First-principles data

We ran Boltzmann transport in two models of scattering (r²SCAN's bands fitted to HSE06's, with spin-orbit coupling) on monoclinic PbSn2GeTe4 (Cm) (temperature: 600, bands: hse06, doping: 19) and found that its two-signed Seebeck coefficient at 600 K is 0.0 μV/K.
We ran DFT (r2SCAN) on cubic ZrRu3C (Pm-3m) and found that its net magnetic moment is 0.00 μB/atom.